Computed values

Calculations on Ti2RhAu (P4/mmm) with r²SCAN yield a width of the hyperbolic frequency range of 0.00 eV and an average interband dielectric loss factor ε″ over the 800–2500 nm band of 50.

With r²SCAN, we obtain for Mg₂Pd₃Si (Cmmm, no. 65) a width of the hyperbolic frequency range of 0.00 eV and an average interband dielectric loss factor ε″ over the 800–2500 nm band of 25.

With r2SCAN+rVV10, we obtain for HfInBi2 (R-3m) a width of the hyperbolic frequency range of 0.70 eV and an average interband dielectric loss factor ε″ over the 800–2500 nm band of 27.

With r²SCAN, we obtain for La₂IrZnIn (P2₁/m, no. 11) a width of the hyperbolic frequency range of 0.00 eV and an average interband dielectric loss factor ε″ over the 800–2500 nm band of 41.